With DFT (r2SCAN), we obtain for tetragonal Ca2Ir4Ga3Ge in P-4m2 an elastic stiffness C11 of 179 GPa, an elastic stiffness C12 of 93.6 GPa, an elastic stiffness C13 of 122 GPa, an elastic stiffness C33 of 180 GPa, an elastic stiffness C44 of 31.6 GPa and an elastic stiffness C66 of 36.7 GPa. With DFT (r2SCAN), we obtain for Hf3Zr2In2 in C2/m an elastic stiffness C11 of 156 GPa, an elastic stiffness C12 of 85.2 GPa, an elastic stiffness C13 of 60.1 GPa, an elastic stiffness C22 of 146 GPa, an elastic stiffness C23 of 91.8 GPa and an elastic stiffness C33 of 168 GPa. Calculations on tetragonal Ba8CoTi3Si8O32 in P4 with r²SCAN+U yield an elastic stiffness C11 of 214 GPa, an elastic stiffness C12 of 74.2 GPa, an elastic stiffness C13 of 49.2 GPa, an elastic stiffness C33 of 100 GPa, an elastic stiffness C44 of 27.0 GPa and an elastic stiffness C66 of 48.7 GPa. With r²SCAN+rVV10, we obtain for monoclinic BiAsN in C2/m (remark: elastically unstable) an elastic stiffness C11 of 120 GPa, an elastic stiffness C12 of -3.9 GPa, an elastic stiffness C13 of -0.7 GPa, an elastic stiffness C22 of 115 GPa, an elastic stiffness C23 of -0.6 GPa and an elastic stiffness C33 of 15.7 GPa.